Computed values

Task: estimate the r²SCAN+rVV10 result for Rb2AgGdCl6 (Fm-3m).
Answer: energy of formation -2.14 eV per atom

Task: estimate the r2SCAN result for CsZnH3 (P6_3/mmc).
Answer: volume 19.4 Å³ per atom

Q: What does r2SCAN give for Sc7Zr6B16 (R-3m)?
A: The volume is 12.6 Å³ per atom.

Task: estimate the HSE06 result for TlCuThTeSe2 (Cmcm).
Answer: calculated band gap 2.05 eV